At the r²SCAN+rVV10 level, the reaction H* + H* → H2(g) (recombinative desorption) at two neighbouring top atoms (Ga-H and Ga-H) on H-covered GaN(0001), with one Mg atom in the nearest like top site that isn't bonded to the site (H on 3 of every 4 surface atoms, 1.05 nm² slab cell) (remark: this method missed its lab check on barriers; a higher saddle may lie on the way; other bonds change too; the saddle covers only a later part of the step; the saddle covers only part of the step; the surface rearranged as it relaxed) shows a reverse activation barrier measured from the adsorbed final state of 0.80 eV.

According to harmonic transition-state theory on optB88-vdW//rev-vdW-DF2, the reaction WBr5* + Si* → WBr4* + SiBr* on Si-terminated tetragonal WSi2(112) precovered with 14.5 Si per nm² (1.24 nm² cell) (remark: the same calculation in rev-vdW-DF2 missed its lab check on clean surfaces' barriers; it may split as it lands; the surface itself rearranges; the search may have missed a lower arrangement of the layer; only an estimate, as no saddle converged; may be too fast, as any rise to the separated fragments isn't counted) has a log10 of the site-normalized forward rate constant in s⁻¹ at unit coverages, 200 °C of -3.8, a log10 of the site-normalized forward rate constant in s⁻¹ at unit coverages, 300 °C of -0.9 and a log10 of the site-normalized forward rate constant in s⁻¹ at unit coverages, 400 °C of 1.1.

According to rev-vdW-DF2, the band of the twist of CH2 bonded to C and N (mixed with the wag of CH2 bonded to C and N; one mode per cell) at the reacting site after the step (O)2Hf(NEtMe)2* + H2O → (O)2Hf(NEtMe)(OH)* + HNEtMe (earlier: Hf(NEtMe)4 binds at O-H and loses NEtMe as HNEtMe, then the grafted group loses NEtMe as HNEtMe to another O-H) on OH-terminated amorphous SiO₂ (4.1 OH nm⁻²) (supercell cross-section 1.5 nm²) (remark: not checked against measurements; one small patch, and a learned potential made the glass; the product may have lower forms) has an integrated IR absorption intensity per cell, polarised along the surface normal of 2.4 km/mol.

According to HSE06 on r²SCAN geometries, an O atom (neighbours Zn at 1.98 Å (which has 4 O), In at 2.08 Å (5 O), Zn at 2.28 Å (5 O), In at 2.30 Å (5 O); 2.66 Å from the defect) at interstitial H (charge -1; as H on metal; nearest metals Zn at 1.6 Å, In at 1.9 Å, In at 3.1 Å, In at 3.3 Å and Zn at 3.5 Å) in amorphous oxide with a metal composition of In:Ga:Zn = 2:1:3 (remark: such values missed their lab check; a learned potential made the glass; usually not the lowest form at this charge) has a nuclear quadrupole coupling constant C_Q of ¹⁷O of 4.22 MHz and an EFG asymmetry parameter η of 0.15.

At the RPBE//rev-vdW-DF2 level, the reaction H2* + Cl* → HCl* + H* on Si-terminated NiSi2(111) precovered with 9.5 Cl per nm² (cell cross-section 1.15 nm^2) (remark: the barrier may be too high, as the path starts above the reactants' lowest state; the surface itself rearranges; the layer rearranges into a higher form than its reference, and a lower one may exist; DFT didn't follow the whole path) shows a change in transition-state energy from the clean surface, with both energies relative to the gas of 2.48 eV.

According to HSE06, an O-vacancy defect near the SiO₂–4H-SiC(11̄00) interface (2-coordinated site (all Si) in amorphous SiO₂, 2.0 Å away from interface 1) (remark: one site in one model; one charge is only metastable; a nearby site is lower; a lower state of another sort isn't counted; the carrier is trapped on other atoms nearby; this method missed its lab check; includes rebonding) has a mass-weighted structural difference between the equilibrium geometries in charge states 0 and -1 of 4.4 amu^½ Å.

According to r²SCAN on HSE06 geometries, an interstitial Ir atom (Irᵢ) in GaAs (charge +2, spin 1/2, about Cs symmetry, nucleus: As with 1 Ir at 2.44 Å and 3 Ga at 2.48 Å, 2.44 Å from the atom with the most spin) (remark: the isotropic part lacks core polarization; in a test radical the isotropic part was over 25% off the all-electron value) has an isotropic hyperfine coupling to arsenic-75 of 129 MHz and a ⁷⁵As anisotropic hyperfine constant b (A∥ = a + 2b) of 40.9 MHz.

At the CCSD(T)//ωB97X-D3(BJ) level, the gas-phase protolysis MoOF4 + (CH3)2NNH2 → MoO(CH3N(CH3)NH)F3 + HF (remark: the same calculation in ωB97M-V missed its lab check on transition metals' reaction enthalpies) shows a ΔHr(T = 298 K) of -47.8 kJ/mol.

At the r²SCAN level, Pca2₁ Hf₀.₅Zr₀.₅O₂ with 12.5% Tm on cation sites, compensated by vacancies on 3.12% of O sites (fully relaxed, single Hf₁₄Zr₁₄Tm₄O₆₂ SQS) (remark: not checked against measurements) shows a unit-cell edge length a of 5.266 Å, a b-axis lattice parameter of 5.084 Å and a c-axis length of 5.132 Å.

According to r²SCAN with half a core hole, the mean spectrum of 64 random O atoms in amorphous In-Ga-Zn oxide (In:Ga:Zn = 1:1:2) (defect-free, 1 eV broadening, energy scale calibrated to ZnO's measured peak) (remark: such values missed their lab check; a learned potential made the glass) has an O K-edge absorption onset at a cross section of 0.25 Mb of 531.88 eV, a centroid energy of the O K-edge absorption spectrum between 528 and 548 eV of 538.84 eV and an oxygen K-shell absorption peak energy Ep (only peak) of 537.5 eV.

At the ωB97M-V//ωB97X-D3(BJ) level, the gas-phase insertion MoH2(EtCp)2 + SiH2 → MoH(EtCp)2(SiH3) (remark: this method missed its lab check on transition metals' reaction enthalpies) shows a ΔHr(T = 298 K) of -267.4 kJ/mol, a ΔG of reaction at 100 °C and 1 bar of -203.3 kJ/mol, a ΔG of reaction at 200 °C and 1 bar of -186.1 kJ/mol, a ΔG of reaction at 300 °C and 1 bar of -168.9 kJ/mol and a ΔG of reaction at 400 °C and 1 bar of -151.9 kJ/mol.

According to RPBE, Zn migration along the fcc Cu Σ11 (113)[11̄0] symmetric tilt GB (remark: the same calculation in r2SCAN missed its lab check) has a segregation energy relative to the most stable site in bulk Cu (negative = favourable) of -0.07 eV.

At the r²SCAN level, a Ga atom (bonded to 5 O; 4.00 Å from the defect) at an O vacancy holding one H (charge -1; as H on metal; the missing O was bonded to 3 Ga; nearest metals Ga at 1.6 Å, Ga at 1.9 Å, Ga at 2.1 Å, Ga at 3.2 Å and Ga at 3.4 Å) in amorphous Ga2O3 (remark: not checked against measurements; a learned potential made the glass; metals trap two of the electrons; without the cell's charged background, about 0.2 eV higher per unit of positive charge; with the core hole its sign may differ) shows an initial-state gallium 1s core-electron binding energy minus its mean value in the film without defects of 0.00 eV and a Ga 1s binding energy shift without final-state effects, relative to the same atom in the absence of the defect of 0.19 eV.

At the r²SCAN+rVV10//rev-vdW-DF2 level, the formation of CH₃* and OH* from CH₃OH* on rhodium (211) precovered with CO at an areal density of 9.4 × 10¹⁴ cm⁻² (cell cross-section 1.07 nm^2) (remark: not checked against measurements; the layer rearranges into a higher form than its reference, and a lower one may exist; the slab's lower magnetic state isn't used) shows a reaction energy at infinite separation of the adsorbed species of 0.27 eV.

According to DD-r²SCAN, a N-on-O substitution neighboring an Al-on-Sc substitution (NO–AlSc) in cubic Sc₂O₃ (energetically preferred configuration in each charge state) (remark: the supercell may bias an open shell's anisotropy; not checked against measurements) has a lowest principal elastic dipole moment at charge 0 (positive sign: defect expands the lattice) of -9.0 eV, an intermediate principal elastic dipole component, charge 0 (sign convention: positive = expansive) of -8.0 eV and an elastic dipole tensor, max. principal value (q = 0, > 0 for expansion) of -4.4 eV.

At the r²SCAN+rVV10 level, the band of the skeletal bend at N bonded to two Au and two C (mixed with the rock of CH3 bonded to N; the higher in wavenumber of 2 such; one mode per cell) at the reacting site after the step SiMe3(NMe2) → SiMe3* + NMe2* on bare Au(111) surface (supercell cross-section 1.2 nm²) (remark: not checked against measurements; the real surface's full reconstruction is left out; the product may have lower forms) shows an integrated IR absorption intensity per cell, polarised along the surface normal of 0.3 km/mol.

According to rev-vdW-DF2, Pt_3 adsorbed on pristine rutile TiO₂(110) (unreacted adsorbed state) (remark: the same calculation in r2SCAN+rVV10 missed its lab check; depends on the slab's thickness) has an energy of the heaped or upright form relative to the flat-lying form of -0.13 eV.

According to PBEsol with a finer k-mesh on r²SCAN+rVV10 geometries, the short-circuited ZrN(111)/wz-ZnO(0001)/ZrN(111) heterostructure with each electrode terminated by its Zr plane (single-domain model, film thickness of 8 cation planes, ZrN (rock salt) epitaxially strained to the film) (remark: the same calculation in HSE06 missed its lab check; an interface reacted; sensitive to the k-mesh; a band edge is near the Fermi level in r2SCAN+rVV10, so carriers may spill into the film) has an EC − EF at the interface that the polarisation points away from of -0.53 eV, an EC − EF at the interface that the polarisation points towards of -0.33 eV, an EF − EV at the interface that the polarisation points away from of 1.24 eV and a depth of the valence-band maximum below the electrode Fermi level (P toward the interface) of 1.04 eV.

According to HSE06, an interstitial H atom neighboring a Ga-on-Al substitution (Hᵢ–Ga_Al) in AlN (charge 0, spin 1/2, about Cs symmetry, nucleus: Al with 4 N at 1.88 to 1.90 Å, 3.97 Å from the atom with the most spin, mean of 2 alike) (remark: this charge is never the stable one) has a ²⁷Al CQ of 1.77 MHz, an EFG asymmetry parameter η of 0.34, a site spin magnetisation (Voronoi-cell integration) of 0.011 electrons, an atomic s spin population ρs (PAW sphere) of 0.003 electrons, an integrated p spin density inside the atomic PAW sphere of 0.006 electrons and a d-orbital spin population in the atom's PAW sphere of 0.002 electrons.

According to r²SCAN on HSE06 geometries, Ru on Ti's site in tetragonal SrTiO3 (I4/mcm) (charge +2, spin 1, about C1 symmetry, nucleus: Ti with 6 O at 1.88 to 2.01 Å, 3.93 Å from the atom with the most spin) (remark: hardly checked against measurements for such a metal; some of the distortion may be the host's own; in a test radical the isotropic part was over 25% off the all-electron value) has an isotropic HFCC of titanium-47 of 0.74 MHz and a dipolar hyperfine constant T for ⁴⁷Ti (A∥ = a_iso + 2T) of -0.04 MHz.

At the r²SCAN ΔSCF on r²SCAN+rVV10 geometries level, a surface Co atom (bonded to 9 Co, and to C of the adsorbate; level with the adsorbate-free surface's top heavy atom; one of 8 alike) beside the adsorbed product of the step AlMe* → Al* + Me* (earlier: AlMe3 monomer dissociates at its bond to Me, then the fragment gives Me to the face) on pristine Co(0001) (θ = 1.19 nm⁻²) (remark: its lab check passed, but had no case like this; its calibration, in a metal, may not carry over; the product may have lower forms; about the mean of a spin-split line) shows an EB(Co 2p3/2) (EF = 0, calibrated to one experimental line) of 778.36 eV.

At the r²SCAN level, Y substituted at the W position in non-crystalline W₄N (average over sites) (remark: a learned potential made the glass) shows an electrons lost by Y according to Bader charge analysis of 1.39 e, an Y Bader volume of 12.9 Å³, a magnetic moment of Y of 0 Bohr magnetons and a first-neighbour distance of the Y atom of 2.48 Å.

According to PBEsol, off-center O_Ni in trigonal Al₃Ni₂ (P3̄m1) (remark: not checked against measurements; a lower pair with a displaced host atom isn't counted) has a ΔEf relative to the most stable O site (Ni-rich limit set by E_f = 0 for a native defect) of 0.27 eV.

At the optB88-vdW//rev-vdW-DF2 level, HfBr₄* + H* → HfBr₃* + HBr* on HfN(100) (Hf/N termination) (remark: the same calculation in rev-vdW-DF2 missed its lab check; freeing the products takes more than this barrier; a reactant or product has no intact minimum) shows a barrier height from the separately adsorbed reactants of 3.33 eV.